Calculated properties

| crystal | symmetry | system | functional | remark | result |
|---|---|---|---|---|---|
| amorphous phase of In-Ga-Zn-O with 10:1:1 cation stoichiometry | - | In atom (bonded to 5 O and 1 H; to 5 O without the defect; 2.20 Å from the defect) at interstitial H (charge -1; as H on metal; nearest metals In at 1.9 Å, In at 2.2 Å, Ga at 2.9 Å, Zn at 2.9 Å and In at 3.1 Å) | r2SCAN meta-GGA | such values missed their lab check, which had only other elements; a learned potential made the glass; usually not the lowest form at this charge | quadrupole coupling C_Q of ¹¹⁵In -185 MHz; field-gradient asymmetry η 0.64 |
| MgZn3Se4 (magnesium zinc selenide) | P-43m, cubic | Cd(Zn), an ordered alloy | r²SCAN with HSE06 band edges | - | only stable charge 0.00 e |
| 4H-carborundum | - | Al(Si)-B(C), in its lowest form at each charge | DD-r²SCAN | not checked against measurements | lowest principal value of the elastic dipole (positive if it expands the crystal) (charge +4, Fermi level at the valence band top) -10.3 eV; middle principal value of the elastic dipole (positive if it expands the crystal) (charge +4, Fermi level at the valence band top) 6.4 eV; highest principal value of the elastic dipole (positive if it expands the crystal) (charge +4, Fermi level at the valence band top) 6.4 eV |
| bare m-HfO2(-111) surface | - | F atom (bonded to Si; F-Si 1.63 Å) of intact adsorbed SiF4, coverage 0.76 per nm² | PBEsol ΔSCF on r²SCAN+rVV10 geometries | not checked against measurements; at best metastable, as a reacted form is lower | core-level F 1s binding-energy shift (relative to F bonded to Si in gaseous SiF4) -3.85 eV |
| gaseous Fe(C2Me2)(CO)4 | - | name: (2-butyne)tetracarbonyliron | ωB97X-D3(BJ) | - | shortest Fe-C distance (center to ligand) 1.796 Å; longest Fe-C distance (center to ligand) 2.078 Å; smallest C-Fe-C angle 92 degrees; largest C-Fe-C angle 171 degrees; smallest C-Fe-C2Me2 angle 86 degrees; largest C-Fe-C2Me2 angle 124 degrees |
| gas-phase protonolysis of CpRu(CO)2Et by HBr, giving Ru(C2H5)Br(CO)2 and CpH | - | - | r²SCAN-D4//ωB97X-D3(BJ) | the same calculation in ωB97M-V missed its lab check on transition metals' reaction enthalpies | reaction enthalpy at 298 K 75.3 kJ/mol |
| HfZrO4 (hafnium zirconate) | Pc, monoclinic | Al(Hf)-Ga(Hf), polar orthorhombic phase, Hf and Zr in alternate (001) planes, charge -1, spin 1/2, about C1 symmetry | DD-PBE0 on HSE06 geometries | this charge is never the stable one | net spin on all the Al atoms -0.01 electrons; net spin on all the Ga atoms 0.00 electrons; net spin on all the Hf atoms 0.00 electrons; net spin on all the O atoms 1.02 electrons; net spin on all the Zr atoms -0.01 electrons |
| Cl-covered Ge(001)-2×1 | - | reaction Sn (second layer) + Ge (top layer) → Sn (top layer) + Ge (second layer) (direct exchange between the top two layers; the two bonded atoms swap places directly, with no adatom or vacancy to help), 2.56 nm² cell | HSE06-D3(BJ)//r²SCAN+rVV10 | not checked against measurements | reaction energy -0.20 eV |
| bare hexagonal La2O3(0001) | - | Cl atom (bonded to Mo) of intact adsorbed MoO2Cl2, coverage 0.83 per nm² | HSE06 ΔSCF on r²SCAN+rVV10 geometries | its lab check passed, but had no case like this; a little less sure, as it converged slowly | core-level Cl 2p3/2 binding energy (from the vacuum level of the adsorbate-free surface, calibrated to one measured line) 203.04 eV |
| Mo(PhEt)2 adsorbed on Mo(111) | - | PhEt: ethylbenzene | rev-vdW-DF2 | an adsorbate's ring lies on the surface, and has nearly left its metal; some starts fell apart, so it may be short-lived | net Bader charge on the adsorbate -1.20 e; work function change on adsorption (one adsorbate per 1.55 nm²) -0.78 eV |
| TaN | P-6m2 | (01-12) surface, WC-type structure, 16.3 Å slab, relaxed in the 1×1 cell, cut between atomic planes 0.42 Å apart, with N outermost on one side and Ta on the other, on the side cut with Ta outermost, for the outermost Ta atom | r2SCAN meta-GGA | r2SCAN probably overstates the clean faces' magnetism | outward displacement from the bulk site -0.11 Å; lateral displacement from the bulk site 0.01 Å; Bader charge 0.97 e; shortest Ta-N distance 2.119 Å; atomic magnetic moment 0.46 μB |
| NiAl (nickel monoaluminide) | Pm-3m, cubic | freestanding 5.06-nm-thick (110)-oriented thin film, 25 atomic layers | RPBE on rescaled r²SCAN geometries | this method missed its lab check on elements' work functions | work function 4.65 eV |
| Sc in place of one Si atom 3.8 Å below the Co/Si-terminated CoSi2(110) surface | - | - | BEEF-vdW on rescaled rev-vdW-DF2 geometries | the same calculation in rev-vdW-DF2 missed its lab check on pure metals | substitution energy (Sc taken from solid Sc, Si returned to solid Si) 0.22 eV |
| GaAs (gallium monoarsenide) | - | Pt(i), charge +1, spin 1/2, about C1 symmetry, nucleus: As with 1 Pt at 2.36 Å and 3 Ga at 2.44 to 2.75 Å, with the most spin | r²SCAN on HSE06 geometries | - | quadrupole coupling eQVzz/h of ⁷⁵As 68.8 MHz; net spin on the atom (in its Voronoi cell) 0.384 electrons |
| (2×2)-O_hcp/Ru(0001) at θ_O = 0.25 | - | C atom (bonded to 3 H and N; C-N 1.47 Å; one of 3 alike) of intact adsorbed SiH2(NMe2)2, coverage 0.99 per nm² | RPBE ΔSCF on r²SCAN+rVV10 geometries | its lab check passed, but had no case like this; at best metastable, as a reacted form is lower; a bond of the surface opens | core-level C 1s binding energy (from the Fermi level, calibrated to one measured line) 284.80 eV |
| α-quartz SiO2 | P3221 | S on O's site next to Sn on Si's site, in its lowest form at each charge | r2SCAN meta-GGA | not checked against measurements | lowest principal value of the elastic dipole (positive if it expands the crystal) (charge 0) 3.7 eV; middle principal value of the elastic dipole (positive if it expands the crystal) (charge 0) 9.1 eV; highest principal value of the elastic dipole (positive if it expands the crystal) (charge 0) 14.4 eV |
| a single Ni adatom at a B step (with a triangular microfacet) of Al(111) | - | - | r²SCAN+rVV10 | this method missed its lab check on barriers; the adatom is metastable, as it's lower once it enters or rearranges the surface | hopping barrier on the upper terrace 0.136 eV; hopping barrier along the step's foot 0.559 eV; barrier for descending the step by a hop, from its upper edge 0.540 eV; Ehrlich-Schwoebel barrier by a hop (descent saddle less terrace saddle) 0.461 eV; barrier for descending the step by exchange, from its upper edge 0.018 eV; Ehrlich-Schwoebel barrier by exchange (descent saddle less terrace saddle) -0.061 eV |
| cubic yttrium sesquioxide | - | O(i), net spin 0 μB at charge 0 and 1 μB at charge -1, in a metastable form at charge 0 | HSE06 hybrid DFT | a lower electronic state was found; one charge is never the lowest (negative U); from an extrapolated curve; such values missed their lab check | relaxation energy (charge -1, from the geometry of charge 0) 4.56 eV |
| reaction H2* + F* → HF* + H* on Al-terminated D023-ZrAl3(110) | - | - | r²SCAN+rVV10//rev-vdW-DF2 | not checked against measurements | reaction energy (each species adsorbed separately) 1.42 eV |
| OH,H-passivated AlN(10-10) (1 OH per outermost Al, 1 H per outermost N) | - | recoil ejection of H from the surface, kick along the outward normal to the H atom, which has 1 H-O bond to the surface and is outermost, 0.93 nm² cell at 0 K | r²SCAN molecular dynamics | not checked against measurements | outward kinetic energy left to the H once it has escaped (estimated after a recoil of 6.419 eV) 0.14 eV; outward kinetic energy left to the H once it has escaped (estimated after a recoil of 8.015 eV) 2.02 eV |
| Si diffusion along the coincidence interface of Cu(111) with Si-terminated 3C-SiC(111) | - | matched at 13:9 surface cells, rotated by 13.9°, SiC strained by -1.4% and -1.4% | RPBE | the same calculation in r2SCAN missed its lab check; an idealized interface; may depend on the cell's width | activation energy in the easiest direction minus the bulk's 0.21 eV; activation energy in the easiest direction minus the bulk's, plus the segregation energy -0.13 eV |
| a shorted capacitor of polar (Pca21) Hf0.5Zr0.5O2 (001) between Ti-ended TiN(111) electrodes | - | 8 cation planes thick, ordered alloy, rock-salt TiN strained to fit the film, abrupt single-domain model, polarization counted from cubic fluorite, with Nb in place of the metal of the electrode's first plane at its top interface, polarized away from the top interface | r²SCAN+rVV10 | not checked against measurements; the film became distorted at an interface | out-of-plane polarization in the film's middle as a share of the bulk's 89 % |
| rutile germanium(IV) oxide | - | As(Ge)-V(O), charge 0, spin 1/2, about Cs symmetry, nucleus: O with 3 Ge at 1.85 to 1.94 Å, 1.94 Å from the atom with the most spin | DD-PBE0 on HSE06 geometries | this charge is never the stable one | isotropic ¹⁷O hyperfine coupling a -75.5 MHz; axial ¹⁷O hyperfine coupling b (A∥ = a + 2b) -10.6 MHz; quadrupole coupling eQVzz/h of ¹⁷O 7.71 MHz; net spin on the atom (in its Voronoi cell) 0.069 electrons |
| zinc-blende SiGe | - | Mn(Si), an ordered alloy, charge +1, spin 1, about Td symmetry, nucleus: Si with 4 Ge at 2.40 Å, 6.8 Å from the atom with the most spin, mean of 12 alike | DD-PBE0 on HSE06 geometries | may be spin-contaminated; the isotropic part lacks core polarization | isotropic ²⁹Si hyperfine coupling a -0.89 MHz; axial ²⁹Si hyperfine coupling b (A∥ = a + 2b) 0.17 MHz |
| InGaZnO4 (indium gallium zinc oxide) | P2/m, monoclinic | Sn(In)-O(i), with its cations ordered, on the In site with 6 O neighbours at a mean 2.19 Å, net spin 1 μB at charge 0 and 0 μB at charge -1 | HSE06 hybrid DFT | one charge is never the lowest (negative U); it has rearranged away from the named sites; the pair isn't bound at some charges; other motions may carry the capture; the carrier changes its orbital on the way; one vibration describes it poorly; such barriers missed their lab check, and real ones can be far lower | Marcus capture barrier (hole capture at charge -1) 0.06 eV |
| amorphous phase of In-Ga-Zn-O with 3:1:2 cation stoichiometry | - | O atom (of those within 4 Å) whose 1s level changes most at an O vacancy (charge +2) | r²SCAN with half a core hole | such values missed their lab check; a learned potential made the glass; some sites aren't minima in HSE06; some sites include a lasting rearrangement of the glass | onset of the O K-edge absorption (where the cross-section reaches 0.25 Mb, with 1 eV broadening, calibrated to ZnO's measured peak, mean over the 3 sites where it's bonded to 3 In) 530.51 eV; onset of the O K-edge absorption (where the cross-section reaches 0.25 Mb, with 1 eV broadening, calibrated to ZnO's measured peak, mean over the 3 sites where it's bonded to 1 In, 1 Ga and 1 Zn) 531.65 eV; centroid of the O K-edge absorption (over 528 to 548 eV, with 1 eV broadening, calibrated to ZnO's measured peak, mean over 29 sites) 538.56 eV; centroid of the O K-edge absorption (over 528 to 548 eV, with 1 eV broadening, calibrated to ZnO's measured peak, lowest of 29 sites) 537.87 eV; centroid of the O K-edge absorption (over 528 to 548 eV, with 1 eV broadening, calibrated to ZnO's measured peak, highest of 29 sites) 539.29 eV; scatter (1σ) of the centroid of the O K-edge absorption (over 29 sites) 0.30 eV |
| TiN(111), with a full layer of NH in the places of the next N | - | C atom (bonded to 2 C and O) of intact adsorbed hexafluoroacetylacetone (enol), coverage 1.08 per nm² | r²SCAN on r²SCAN+rVV10 geometries | an idealized termination; a bond of the surface opens | Bader charge of C (ground state) 0.44 e; Bader charge of C (with the core hole, counting its charge) -0.59 e; adsorbate's gain of Bader electrons with the core hole (which overstates the charge transfer) 0.67 |
| S-covered Rh(111) at a coverage of 12.1 S atoms/nm², starting from the clean surface | - | reaction S(g) → S(surface), 0.75 nm² cell | rev-vdW-DF2//r²SCAN+rVV10 | r2SCAN+rVV10 missed its lab check; a rebuilt layer, which a real surface needn't reach; r2SCAN+rVV10's magnetism here may be an artefact | mean reaction energy (from zero up to this coverage) -4.56 eV |
| gas-phase conversion of RhCl(PF3)2 to Rh(SiCl3)(PF3)2 via silylation by SiHCl3 with release of HCl | - | - | r²SCAN-D4//ωB97X-D3(BJ) | not checked against measurements | transition-state enthalpy at 298 K (relative to the separated reactants, singlet path, step 1 of 2) -62.6 kJ/mol |
| gas-phase dissociative ionization e⁻ + SiMe3(NMe2) → SiMe3 + NMe2⁺ (rearranged) + 2 e⁻ | - | - | CCSD(T)//ωB97X-D3(BJ) | not checked against measurements | thermochemical threshold energy at 0 K 9.86 eV |
| amorphous Ga-Zn oxide (Ga:Zn = 1:2) | - | Zn atom (with a share of the trapped electrons; neighbours O at 2.02, 2.07 and 2.17 Å; nearest metal Zn at 2.40 Å; 3.74 Å from the defect) at interstitial H (charge -1; as a hydroxyl; nearest metals Ga at 2.4 Å, Ga at 2.5 Å, Zn at 2.8 Å, Ga at 2.8 Å and Zn at 3.3 Å) | r2SCAN meta-GGA | a learned potential made the glass; it may ionize in a larger cell; metals trap two of the electrons, and in HSE06 such forms are almost never as stable as charge +1; includes a lasting rearrangement of the glass | gain of s electrons in the atom's sphere (relative to the same atom without the defect) 0.08 |
| Al(CH3)3(ads) on (Al,Co)-terminated CoAl(110) with CO(ads) already present at 6.6 nm⁻² | - | 0.91 nm² cell | optB88-vdW//rev-vdW-DF2 | the same calculation in rev-vdW-DF2 missed its lab check on clean surfaces; an adsorbed state may be short-lived | adsorption energy (negative if bound) -0.75 eV |